Task: estimate the HSE06 ΔSCF on r2SCAN+rVV10 geometries result for a surface Hf atom (bonded to 6 O, and to Br of the adsorbate; 1.5 Å below the adsorbate-free surface's top heavy atom; one of 2 alike) beside intact adsorbed SiBr4 on hydroxylated (-111) face of monoclinic-phase HfO2 bearing 2.3 terminal and 2.3 bridging OH groups per square nanometer (surface concentration Γ = 0.76 nm⁻²) (remark: its lab check passed, but had no case like this; partly dissociated, with a bond stretched by over 18%; its calibration, in a metal, may not carry over; at best metastable, as a reacted form is lower; less sure for a transition metal in a compound).
Answer: core-level Hf 4f7/2 binding energy (from the vacuum level of the adsorbate-free surface, calibrated to one measured line) 21.62 eV